Computed values

Fd-3m ZnFe2O4(100) on Fm-3m CrN(100) / r²SCAN+rVV10 / work of separation 2.29 J/m² / shortest distance across 1.87 Å / interface dipole 1.89 eV
cubic K2O (111) covered by hexagonal Ru (0001) / r²SCAN+rVV10 (remark: this method failed a lab check: work of separation) / work of separation 0.643 J/m²